aluminium nitride (AlN) in P6_3mc, #186, wurtzite structure, under a constant hydrostatic pressure of 8 GPa, in tension along [0001], other stresses relaxed, stress and strain counted from the hydrostatic state; PBEsol; tensile Cauchy stress σ at a strain of 15%: 47.9 GPa; tensile Cauchy stress σ at a strain of 17.5%: 51.1 GPa; tensile Cauchy stress σ at a strain of 18.8%: 51.3 GPa; tensile Cauchy stress σ at a strain of 20%: 51.1 GPa; tensile Cauchy stress σ at a strain of 21.2%: 49.5 GPa; tensile Cauchy stress σ at a strain of 22.5%: 47.4 GPa